DFT results

Calculations on Ni on Si's site near the interface of pseudomorphic Si0.75Ge0.25 on Si(001) (site with 4 bonded Si neighbours, 1.9 Å into Si from interface 1) with HSE (remark: one site in one model) yield a defect transition level (0/-1) above EV of Si0.75Ge0.25 of 0.39 eV, a trap level (0/-1) below EC of Si0.75Ge0.25 of 0.52 eV, a defect level (0/-1) above EV of silicon of 0.65 eV, a separation of the Si conduction-band bottom from the 0/-1 charge-state transition level, E_CBM − ε of 0.48 eV, a defect transition level (-1/-2) above EV of Si0.75Ge0.25 of 0.76 eV and a trap level (-1/-2) below EC of Si0.75Ge0.25 of 0.15 eV.
With HISS, we obtain for P on Si's site near the interface of SiO2 on Si0.75Ge0.25(001) strained to Si (distance to interface 1 = 1.1 Å, in a-SiO2, O coordination number 4) (remark: one site in one model; a metastable level in HSE06; the same calculation in HSE06 missed its lab check) a defect transition level (0/-1) above EV of Si0.75Ge0.25 of 0.36 eV.